Computed values

According to DFT (PBEsol), SrFeN [P4/nmm] has an elastic constant C13 of 41.39 GPa, an elastic constant C33 of 147.3 GPa, an elastic constant C44 of 9.00 GPa, a largest spin moment on one atom of 2.422 μB and a Poisson's ratio (Hill average) of 0.349.
According to DFT (PBEsol), LuSeF [P6_3/mmc] (remark: without LO-TO splitting) has a highest zone-center phonon frequency of 351 cm⁻¹.
According to SevenNet-l3i5 (machine-learned potential), Cd8S2Te3Se3 [P1] has a bulk modulus of 42 GPa.
According to r2SCAN meta-GGA, Ru4PtNi [Cmmm] has a density of states within about 0.2 eV of the Fermi level of 0.955 states/eV per atom, a shear modulus (Hill average) of 160.3 GPa, a Young's modulus (Hill average) of 406.1 GPa, a Poisson's ratio (Hill average) of 0.266, a longitudinal speed of sound in a polycrystal of 6.090 km/s and a transverse speed of sound in a polycrystal of 3.438 km/s.